trigonal HgZnSeTe (P3m1, No. 156) by PBEsol → shear modulus (Hill average) 16.67 GPa, Young's modulus (Hill average) 44.91 GPa, elastic constant C11 68.24 GPa, elastic constant C12 38.42 GPa, elastic constant C13 33.50 GPa, elastic constant C33 95.81 GPa
orthorhombic Li2CaMg3Au6 (Cmmm, No. 65) by optB88-vdW (remark: doubtful: it includes the strain energy of another functional's geometry) → energy of formation -0.66 eV/atom
tetragonal KBa2SbO (P4/mmm, No. 123) by MS1 → volume 31.2 Å³/atom
trigonal Nb2WRuC4 (P3m1, No. 156) by PBEsol → volume 10.6 Å³/atom
hexagonal Mo2Si2C (P63/mmc, No. 194), lattice fixed to that of Mo2Ga2C by r2SCAN+rVV10+SOC → theoretical band gap 0.00 eV
orthorhombic Ca2Fe3CoSi4 (C222, No. 21) by r2SCAN (remark: doubtful) → volume 15.6 Å³/atom
LuCr2Si2 (I4/mmm) by PBEsol → lowest optical phonon at the zone centre (negative if imaginary) 101.7 cm⁻¹
monoclinic BaSnS2 (Pm, No. 6) by HSE06 → theoretical smallest direct gap 1.323 eV; vs observed: BaSnS2 (monoclinic, P21/c): band gap 2.4 eV
rhombohedral Ba2SrW2O9 (R-3m, No. 166), sheared by +3.38% between the [1-100] and [0001] axes by PBEsol → theoretical band gap 2.72 eV
Hf2N2Se (P63/mmc) by PBEsol → volume 14.6 Å³/atom
trigonal SrMgO2 (P3121, No. 152) by LDA → mean electron mass 0.38 m_e
tetragonal Mg3Ru2Ag (P4/mmm, No. 123) by AM05 → net moment 0.21 μB/atom